DFT results

InGaZnO4 in the amorphous state, In atom (neighbours O at 2.05, 2.11, 2.15, 2.17, 2.31 and 2.59 Å; nearest metal Zn at 3.06 Å; 5.27 Å from the defect) at an O vacancy holding one H (charge 0; as H on metal; the missing O was bonded to 1 In, 1 Ga and 1 Zn; nearest metals Ga at 1.9 Å, Zn at 1.9 Å, In at 2.5 Å, Ga at 2.6 Å and In at 2.9 Å) by HSE06 on r2SCAN geometries (remark: a learned potential made the glass; it may ionize in a larger cell; this form is never the stable one in HSE06) => net s spin on the atom (in its PAW sphere) 0.004 electrons, net p spin on the atom (in its PAW sphere) 0.002 electrons, net d spin on the atom (in its PAW sphere) 0.001 electrons